Simulation summary

Within r²SCAN+rVV10, the band of the scissor of SiH2 bonded to I and O (one mode per cell) at the reacting site after the step O-H* + SiH2I2 → O-SiH2I* + HI on α-cristobalite SiO₂(101) surface with 4.9 single silanol groups per nm² (lateral cell size 1.6 nm²) (remark: such values missed their lab check in r2SCAN+rVV10; the product may have lower forms) is found to have a harmonic wavenumber of 970 cm-1.

the gas-phase ion-pair formation e⁻ + CH3CHFCH3 → iPr⁺ + F⁻ + e⁻ (parent molecule: 2-fluoropropane) was studied in B2GP-PLYP-D3(BJ)//ωB97X-D3(BJ) (remark: not checked against measurements), where its thermochemical threshold energy at 0 K equals 8.79 eV.